Within r2SCAN+rVV10, PbBi3Te2 [P-3m1] is found to have a spectral bandwidth of optical hyperbolicity of 0.03 eV, a C*_ab of 0.0, a perceptual lightness L* of 95, a color coordinate a* of 0.00, a b* of 0.0 and a smallest eigenvalue of the plasma frequency tensor of 4.72 eV.

Cu1 Li4 Si2 Zn1 [P-6m2] was studied in r2SCAN meta-GGA, where its spectral bandwidth of optical hyperbolicity equals 0.69 eV, its C*_ab equals 4, its perceptual lightness L* equals 64, its color coordinate a* equals -1, its b* equals -4 and its smallest eigenvalue of the plasma frequency tensor equals 0.44 eV.